First-principles data

According to r²SCAN+rVV10, a free-standing (111) film of 6 cation layers cut from monoclinic (P21/c) Hf0.5Zr0.5O2 (Hf and Zr in alternate planes, bare, doped with 2 Y for Hf and 1 O vacancy per 49 Å² cell, dopants in the outermost cation layer) (remark: not checked against measurements) has a solution energy relative to bixbyite Y₂O₃ and monoclinic HfO₂ of -0.328 eV per Y and a doping-induced change in the vacuum level difference (dopant-side surface minus opposite surface) of -0.33 eV.